First-principles data

crystal	space group	case	method	remark	principal ⁹¹Zr hyperfine value (smallest in size) [MHz]	principal ⁹¹Zr hyperfine value (middle in size) [MHz]	principal ⁹¹Zr hyperfine value (largest in size) [MHz]
monoclinic ZrO2	P21/c	Nb on Zr's site next to interstitial F, charge -2, spin 1, about C1 symmetry, nucleus: Zr with 7 O at 2.08 to 2.25 Å, 3.51 Å from the atom with the most spin	HSE06	hardly checked against measurements for such a metal; the isotropic part is numerically unsure by about 3 MHz; the isotropic part lacks core polarization	-2.96	-3.45	-4.07